Computed values

* AsCu₂PZr₈ in P4/m: r2SCAN meta-GGA density of states within about 0.4 eV of the Fermi level 0.831 states/eV per atom
* Ag3Zn8 in C2/m: r2SCAN meta-GGA density of states within about 0.4 eV of the Fermi level 0.230 states/eV per atom
* Ni5O8 in F-43m: PBEsol+SOC density of states within about 0.4 eV of the Fermi level 0.456 states/eV per atom, largest spin moment on one atom 1.025 μB, largest orbital moment on one atom, in size 0.091 μB
* Ag₅Cr in Cmmm, up-up-down spin configuration: DFT-LDA density of states within about 0.4 eV of the Fermi level 0.398 states/eV per atom, spin polarisation near the Fermi level 4.62 %, largest spin moment on one atom 3.672 μB, energy relative to the parallel start -0.211 meV per Cr atom